At the PBEsol+D3(BJ) level, BaLaAuO4 (space group I4mm) (remark: doubtful: it includes the strain energy of another functional's geometry) shows a formation energy per atom of -2.00 eV per atom.